In2GaBi (#123) | r2SCAN+rVV10 | interband contribution to ε_2 at 3 eV: 7.9 | interband contribution to ε_2 at 5 eV: 1.5
Y2Zn2In (#65) | r2SCAN | absorption cross section per unit volume of a small sphere in water from 400 to 700 nm: 18 μm²/μm³ | absorption cross section per unit volume of a small sphere in water from 700 to 1350 nm: 8.1 μm²/μm³
Y2Co2Ga3 (C2/m) | r2SCAN | Fermi-level density of states: 0.60 per eV per atom
Sr2Pd4InSn3 (#115) | r2SCAN | first-neighbor distance r(Pd–Sn): 2.66 Å | first-neighbor distance r(Pd–In): 2.72 Å | first-neighbor distance r(Sr–Pd): 3.51 Å
NiAs-type titanium monoselenide | r2SCAN | compression modulus: 80 GPa
Mg3ZnIn3 (#65) | r2SCAN | formation energy: -0.08 eV per atom
KMnRuO6 (#149) | r2SCAN | E_hull: 97 meV/atom | E_coh: 4.44 eV per atom | density: 3.74 g/cc
ScZrIn2 (#123) | r2SCAN | n(In 5p) per atom summed over filled states: 2.4 | In 5p-band center vs. E_F (occupied states): -2.66 eV
Ta2Ge (#140) | r2SCAN | cell volume per atom: 16.7 Å³/atom
RbK3Cu2As2 (#6) | r2SCAN+rVV10 | n(Rb 4p) per atom summed over filled states: 6.0 | occupied Rb 4p band center relative to the valence band maximum: -12.12 eV | n(K 3p) per atom summed over filled states: 6.0 | occupied K 3p band center relative to the valence band maximum: -14.88 eV | n(Cu 3d) per atom summed over filled states: 9.8 | occupied Cu 3d band center relative to the valence band maximum: -1.99 eV
YScMg3 (#2) | r2SCAN | Fermi-level density of states: 0.79 per eV per atom
C7H18N2 (#36) | r2SCAN+rVV10 shifted to the HSE06 gap | threshold energy for direct absorption of 1 per micrometer: 6.46 eV | theoretical absorption threshold measured from the band-gap energy: 0.33 eV | threshold energy for direct absorption of 10 per micrometer: 7.46 eV | linear absorption coefficient (direct transitions, 589 nm): 0.00 per μm | photovoltaic efficiency limit of a 0.5 μm film from direct optical transitions: 0.0 %
magnesium dititanate (#36) | r2SCAN | B/G: 2.31 | longitudinal acoustic velocity: 8.71 km s⁻¹ | transverse sound velocity: 4.56 km s⁻¹ | average acoustic velocity: 5.10 km s⁻¹ | T_Debye: 676 K | κ_min: 2.0 W/(m·K)
LaIrAuSn2 (#129) | r2SCAN | interband contribution to ε_2 at 0.5 eV: 38 | interband contribution to ε_2 at 0.75 eV: 33 | interband contribution to ε_2 at 1 eV: 27 | interband contribution to ε_2 at 1.25 eV: 26 | interband contribution to ε_2 at 1.5 eV: 19 | interband contribution to ε_2 at 2 eV: 13
MgSc3Hf2N6 (C2/m) | r2SCAN | ⟨q_Bader⟩(Mg): 1.72 e | ⟨q_Bader⟩(Sc): 1.84 e | ⟨q_Bader⟩(Hf): 2.27 e | ⟨q_Bader⟩(N): -1.97 e
In3AsP2 (#9) | r2SCAN+rVV10 shifted to the HSE06 gap | theoretical absorption threshold measured from the band-gap energy: 0.05 eV | threshold energy for direct absorption of 10 per micrometer: 2.45 eV | linear absorption coefficient (direct transitions, 589 nm): 6.5 per μm | photovoltaic efficiency limit of a 0.5 μm film from direct optical transitions: 30.0 %
C16H21NOTi (#2) | r2SCAN+rVV10 | EFG tensor eigenvalue V_zz for N: 6.16 ×10²¹ V/m² | EFG asymmetry parameter η at the N site: 0.37 | unsigned quadrupole coupling constant (QCC) of N: 3.04 MHz | highest-frequency N NQR line: 2.56 MHz | EFG tensor eigenvalue V_zz for Ti: 6.86 ×10²¹ V/m² | EFG asymmetry parameter η at the Ti site: 0.30
V2MoMn3B4 (Amm2) | r2SCAN | n(B 2p) per atom summed over filled states: 2.7 | B 2p-band center vs. E_F (occupied states): -4.25 eV
Ca2CuSi (#11) | r2SCAN | elastic constant C11: 65.5 GPa | elastic constant C12: 21.7 GPa | elastic constant C13: 24.7 GPa | elastic constant C22: 126 GPa | elastic constant C23: 23.4 GPa | elastic constant C33: 66.4 GPa
Y3AgIn2 (#123) | r2SCAN (remark: metallic, and in good metals electrons carry most of the heat) | B/G: 2.07 | longitudinal acoustic velocity: 4.06 km s⁻¹ | transverse sound velocity: 2.20 km s⁻¹ | average acoustic velocity: 2.46 km s⁻¹ | T_Debye: 248 K | κ_min: 0.54 W/(m·K)
Sr5O4 (#87) | r2SCAN | EFG tensor eigenvalue V_zz for O: -0.70 ×10²¹ V/m² | EFG asymmetry parameter η at the O site: 0.66 | unsigned quadrupole coupling constant (QCC) of O: 0.435 MHz | highest-frequency O NQR line: 0.122 MHz
Ti2FeRh2CuAl2 (#115) | r2SCAN | EFG tensor eigenvalue V_zz for Cu: -0.10 ×10²¹ V/m² | EFG asymmetry parameter η at the Cu site: 0.00 | unsigned quadrupole coupling constant (QCC) of Cu: 0.548 MHz | highest-frequency Cu NQR line: 0.274 MHz | EFG tensor eigenvalue V_zz for Al: -0.47 ×10²¹ V/m² | EFG asymmetry parameter η at the Al site: 0.99
YZr3 (#194) | r2SCAN | Y 4d projected DOS at the Fermi level (states/eV per Y atom): 0.42 | Zr 4d projected DOS at the Fermi level (states/eV per Zr atom): 0.68
Na2Ni(CN)4·3H2O (#2) | r2SCAN+rVV10 | G: 8.1 GPa | Young's modulus E: 21.9 GPa | negative ratio of transverse to axial strain: 0.35 | density: 1.90 g/cc | B: 21.6 GPa | A^U: 2.1